W on Ga's site with added H near the interface of amorphous Al2O3 on β-Ga2O3(-201) (0.3 Å into the β-Ga2O3 from interface 1) was studied in HISS (remark: one site in one model; shallow levels aren't counted; the passivant doesn't stay bonded at the defect), where its ground-state charge q at the p-type limit (E_F = VBM) of β-Ga2O3 equals 4 e and its stable charge state at E_F = CBM of β-Ga2O3 equals 0.00 e.